Calculated properties

LDA gives Cs2NaLi2Br5 (P-1) (remark: doubtful: it includes the strain energy of another functional's geometry) an E_form of -2.09 eV atom⁻¹.